Calculated properties

Calculations on an N vacancy (charge +3; 5.9 Å into the GaN from the interface at the N face (000-1) of GaN; nearest its centre are Ga at 2.3 Å, Ga at 2.4 Å and Ga at 2.4 Å) in a stack of SiO2/GaN (polar faces) with PBEsol on HSE06 geometries (remark: atoms' shifts narrowly missed their lab check; one small model of the interface) yield an initial-state Ga 2p binding-energy shift caused by the defect (one atom 2.3 Å from the defect's centre) of 1.82 eV, an initial-state Ga 2p binding-energy shift caused by the defect (mean over 2 atoms 2.4 Å from the defect's centre) of 1.83 eV, an initial-state Ga 2p binding-energy shift caused by the defect (one atom 2.6 Å from the defect's centre) of 0.96 eV, an initial-state N 1s binding-energy shift caused by the defect (one atom 3.1 Å from the defect's centre) of 0.79 eV, an initial-state N 1s binding-energy shift caused by the defect (one atom 3.2 Å from the defect's centre, the 3rd highest in value of 3 sorts there) of 0.68 eV and an initial-state N 1s binding-energy shift caused by the defect (mean over 6 atoms 3.2 Å from the defect's centre, the 2nd highest in value of 3 sorts there) of 1.13 eV.
Calculations on an O vacancy with added 2 H (charge +4; 1.8 Å into the amorphous InGaZnO4 from the interface; nearest its centre are O at 1.1 Å, H at 1.3 Å and Ga at 1.3 Å) in a stack of amorphous Al2O3 on amorphous InGaZnO4 with PBEsol on HSE06 geometries (remark: atoms' shifts narrowly missed their lab check; one small model of the interface; includes a wider rearrangement of the stack; atoms move off their sites; the passivant doesn't stay bonded at the defect; the defect has rebonded away from its first site) yield an initial-state Ga 2p binding-energy shift caused by the defect (one atom 3.5 Å from the defect's centre) of 1.01 eV, an initial-state Zn 2p binding-energy shift caused by the defect (one atom 3.9 Å from the defect's centre) of 0.77 eV, an initial-state O 1s binding-energy shift caused by the defect (one atom 4.1 Å from the defect's centre) of 1.13 eV, an initial-state Ga 2p binding-energy shift caused by the defect (one atom 4.2 Å from the defect's centre) of 1.16 eV, an initial-state O 1s binding-energy shift caused by the defect (one atom 4.4 Å from the defect's centre) of 0.80 eV and an initial-state Ga 2p binding-energy shift caused by the defect (one atom 4.6 Å from the defect's centre) of 0.65 eV.